Computed values

With harmonic transition-state theory on RPBE//rev-vdW-DF2, we obtain for the reaction Ti(cyclo[CCHCHCHCH])(CH3)2(Cp)* → Ti(CH3)2(Cp)* + cyclo[CCHCHCHCH]* on Si/Ti-terminated C54-TiSi2(131) (axes a < b < c) (remark: an adsorbate's ring lies on the surface, and has nearly left its metal) a log10 of the rate constant of the forward reaction in s⁻¹ at 200 °C of 3.5, a log10 of the rate constant of the forward reaction in s⁻¹ at 300 °C of 5.3 and a log10 of the rate constant of the forward reaction in s⁻¹ at 400 °C of 6.6.

Calculations on the step Mo(OH)Cl₄* → MoCl₄* + OH* on the tetragonal polymorph of MoSi₂, (110) facet, Mo/Si-terminated with harmonic transition-state theory on rev-vdW-DF2 (remark: this method missed its lab check on barriers) yield a log10 of the rate constant of the forward reaction in s⁻¹ at 200 °C of 4.3, a log10 of the rate constant of the forward reaction in s⁻¹ at 300 °C of 5.9, a log10 of the rate constant of the forward reaction in s⁻¹ at 400 °C of 7.0 and a log10(k_rev/s⁻¹) at 300 °C, per site at unit coverages of 3.2.

With harmonic transition-state theory on RPBE//rev-vdW-DF2, we obtain for the elementary step Ir(CH₂CHCH₂)(CO)₃* → Ir(CH₂CCH₂)(CO)₃* + H* on NH-covered Ir(211) with 7.7 preadsorbed NH per nm² (cell cross-section 1.82 nm^2) (remark: an adsorbed state may be short-lived; it may split as it lands; the barrier may be far too high, as the path may not begin at the reactant's lowest pose; may be too fast, as any rise to the separated fragments isn't counted) a log10 of the rate constant of the forward reaction in s⁻¹ at 200 °C of 9.9, a log10 of the rate constant of the forward reaction in s⁻¹ at 300 °C of 10.4 and a log10 of the rate constant of the forward reaction in s⁻¹ at 400 °C of 10.9.

With harmonic transition-state theory on r2SCAN+rVV10//rev-vdW-DF2, we obtain for the Langmuir–Hinshelwood step RhCl(PF₃)₂* + B* → Rh(PF₃)₂* + BCl* on the (211) surface of Rh precovered with 11.2 B per nm² (cell cross-section 1.78 nm^2) (remark: the same calculation in rev-vdW-DF2 missed its lab check on clean surfaces' barriers; the surface itself rearranges; a bond is so stretched that an adsorbate may be little more than its pieces; it may split as it lands; the slab's lower magnetic state isn't used; may be too fast, as any rise to the separated fragments isn't counted) a lg(kf/s⁻¹) at 200 °C, site-normalised, unit coverages of 1.0, a lg(kf/s⁻¹) at 300 °C, site-normalised, unit coverages of 3.1 and a lg(kf/s⁻¹) at 400 °C, site-normalised, unit coverages of 4.6.